hybrid DFT (HSE06) gives substitutional C adjacent to substitutional N in diamond-cubic germanium (at the measured lattice, charge -2, spin 1/2, about C1 symmetry, nucleus: Ge with 4 Ge at 2.45 to 2.53 Å, 2.53 Å from the atom with the most spin) (remark: probably depends on the cell's size) a net spin within the atom's Voronoi cell of 0.068 electrons, a PAW-sphere s spin population of the atom of 0.007 electrons, a local p-channel spin population (PAW-sphere projection) of 0.031 electrons and a Nd↑ − Nd↓ in the atom's PAW sphere of 0.002 electrons.
HSE06 on r²SCAN geometries gives an O atom (bonded to 2 In and 1 Zn at 1.98 to 2.15 Å) in amorphous In-Zn-O with In:Zn = 5:1 (defect-free, quenched sample 3) (remark: such values missed their lab check; a learned potential made the glass) a ¹⁷O quadrupolar coupling constant C_Q of 2.99 MHz.
PBEsol ΔSCF on r²SCAN geometries predicts that Si on the Al site adjacent to Si on the Al site in 2H-aluminium nitride (charge 0, atom: N with 1 Si at 1.71 Å and 2 Al at 1.86 Å, 1.7 Å from the defect) (remark: such values missed their lab check) has a N 1s BE shift vs. pristine crystal of -0.44 eV.
r²SCAN+rVV10 gives monoclinic (P21/c) ZrO2 with Sc on 12.5% of the cation sites and W on 6.25% of the cation sites (stress-free, one quasi-random Zr26Sc4W2O64 cell) (remark: not checked against measurements) an energy relative to the polar orthorhombic Pca2_1 phase of -42.7 meV per formula unit.